Computed values

Calculations on interstitial H in amorphous In-Sb oxide (In:Sb = 5:1) (charge +1, as a hydroxyl whose O is bonded to In at 2.16 Å, In at 2.20 Å, In at 2.41 Å, with the next O 1.62 Å from H) with r2SCAN (remark: a learned potential made the glass; this method's wavenumbers just missed their lab check) yield a harmonic O–H bond-stretching wavenumber of 2980 cm⁻¹, a d_O-H of 1.002 angstrom and a Bader charge of the hydrogen atom of 0.63 e.

Calculations on interstitial H in amorphous In2O3 (in cells of 150 atoms) (charge +1, as a hydroxyl whose O is bonded to In at 2.16 Å, In at 2.24 Å, In at 2.31 Å, with the next O 1.5 Å from H) with r2SCAN (remark: a learned potential made the glass; this method's wavenumbers just missed their lab check) yield a harmonic O–H bond-stretching wavenumber of 2616 cm⁻¹, a d_O-H of 1.020 angstrom and a Bader charge of the hydrogen atom of 0.63 e.

With r2SCAN, we obtain for interstitial hydrogen in amorphous indium gallium tin oxide (In:Ga:Sn = 1:1:1) (charge -1, as a hydroxyl whose O is bonded to Sn at 2.13 Å, In at 2.27 Å, with the next O 2.67 Å from H) (remark: a learned potential made the glass; this method's wavenumbers just missed their lab check) a harmonic O–H bond-stretching wavenumber of 3686 cm⁻¹, a d_O-H of 0.969 angstrom and a Bader charge of the hydrogen atom of 0.56 e.

With r2SCAN, we obtain for interstitial H in amorphous In-Sn oxide (In:Sn = 1:1) (charge +1, as a hydroxyl whose O is bonded to In at 2.17 Å, In at 2.17 Å, In at 2.54 Å, with the next O 1.69 Å from H) (remark: a learned potential made the glass; this method's wavenumbers just missed their lab check) a harmonic O–H bond-stretching wavenumber of 3290 cm⁻¹, a d_O-H of 0.986 angstrom and a Bader charge of the hydrogen atom of 0.60 e.

With r2SCAN, we obtain for interstitial hydrogen in amorphous indium tin zinc oxide (In:Sn:Zn = 1:1:1) (charge +1, as a hydroxyl whose O is bonded to Sn at 2.10 Å, In at 2.24 Å, with the next O 1.95 Å from H) (remark: a learned potential made the glass; this method's wavenumbers just missed their lab check) a harmonic O–H bond-stretching wavenumber of 3375 cm⁻¹, a d_O-H of 0.986 angstrom and a Bader charge of the hydrogen atom of 0.62 e.

Calculations on amorphous tin zinc oxide (Sn:Zn = 1:2 in atomic ratio) with interstitial hydrogen (charge -1, as a hydroxyl whose O is bonded to Zn at 1.95 Å, Zn at 1.99 Å, Zn at 2.06 Å, with the next O 1.6 Å from H) with r2SCAN (remark: a learned potential made the glass; this method's wavenumbers just missed their lab check) yield a harmonic O–H bond-stretching wavenumber of 2954 cm⁻¹, a d_O-H of 1.004 angstrom and a Bader charge of the hydrogen atom of 0.62 e.

With r2SCAN, we obtain for interstitial H in amorphous In-Hf-Zn oxide (In:Hf:Zn = 3:1:2) (charge +1, as a hydroxyl whose O is bonded to In at 2.10 Å, Zn at 2.12 Å, Hf at 2.31 Å, with the next O 1.56 Å from H) (remark: a learned potential made the glass; this method's wavenumbers just missed their lab check) a harmonic O–H bond-stretching wavenumber of 2784 cm⁻¹, a d_O-H of 1.009 angstrom and a Bader charge of the hydrogen atom of 0.62 e.

Calculations on interstitial hydrogen in amorphous indium gallium tin oxide (In:Ga:Sn = 4:1:1) (charge +1, as a hydroxyl whose O is bonded to In at 2.15 Å, In at 2.21 Å, In at 2.60 Å, with the next O 1.63 Å from H) with r2SCAN (remark: a learned potential made the glass; this method's wavenumbers just missed their lab check) yield a harmonic O–H bond-stretching wavenumber of 2985 cm⁻¹, a d_O-H of 1.001 angstrom and a Bader charge of the hydrogen atom of 0.62 e.

With r2SCAN, we obtain for interstitial hydrogen in amorphous SnO2 (charge -1, as a hydroxyl whose O is bonded to Sn at 2.08 Å, Sn at 2.09 Å, with the next O 1.24 Å from H) (remark: a learned potential made the glass; this method's wavenumbers just missed their lab check) a harmonic O–H bond-stretching wavenumber of 1549 cm⁻¹, a d_O-H of 1.113 angstrom and a Bader charge of the hydrogen atom of 0.63 e.

Calculations on interstitial H in amorphous In-Si oxide (In:Si = 5:1) (charge +1, as a hydroxyl whose O is bonded to In at 2.08 Å, In at 2.14 Å, with the next O 1.71 Å from H) with r2SCAN (remark: a learned potential made the glass; this method's wavenumbers just missed their lab check) yield a harmonic O–H bond-stretching wavenumber of 3378 cm⁻¹, a d_O-H of 0.982 angstrom and a Bader charge of the hydrogen atom of 0.64 e.

Calculations on interstitial hydrogen in amorphous indium tungsten zinc oxide (In:W:Zn = 3:1:2) (charge -1, as a hydroxyl whose O is bonded to Zn at 2.01 Å, In at 2.26 Å, W at 2.37 Å, with the next O 2.37 Å from H) with r2SCAN (remark: a learned potential made the glass; this method's wavenumbers just missed their lab check) yield a harmonic O–H bond-stretching wavenumber of 3674 cm⁻¹, a d_O-H of 0.968 angstrom and a Bader charge of the hydrogen atom of 0.56 e.

Calculations on interstitial H in amorphous Sn-Zn oxide (Sn:Zn = 2:1) (charge -1, as a hydroxyl whose O is bonded to Zn at 1.98 Å, Sn at 2.05 Å, with the next O 1.77 Å from H) with r2SCAN (remark: a learned potential made the glass; this method's wavenumbers just missed their lab check) yield a harmonic O–H bond-stretching wavenumber of 3191 cm⁻¹, a d_O-H of 0.994 angstrom and a Bader charge of the hydrogen atom of 0.63 e.

With r2SCAN, we obtain for interstitial H in amorphous In-Si-Zn oxide (In:Si:Zn = 3:1:2) (charge +1, as a hydroxyl whose O is bonded to In at 2.18 Å, In at 2.23 Å, In at 2.34 Å, with the next O 2.04 Å from H) (remark: a learned potential made the glass; this method's wavenumbers just missed their lab check) a harmonic O–H bond-stretching wavenumber of 3584 cm⁻¹, a d_O-H of 0.973 angstrom and a Bader charge of the hydrogen atom of 0.58 e.

With r2SCAN, we obtain for amorphous indium niobium oxide (In:Nb = 5:1 in atomic ratio) with interstitial hydrogen (charge +1, as a hydroxyl whose O is bonded to In at 2.20 Å, In at 2.22 Å, In at 2.29 Å, with the next O 1.54 Å from H) (remark: a learned potential made the glass; this method's wavenumbers just missed their lab check) a harmonic O–H bond-stretching wavenumber of 2723 cm⁻¹, a d_O-H of 1.014 angstrom and a Bader charge of the hydrogen atom of 0.62 e.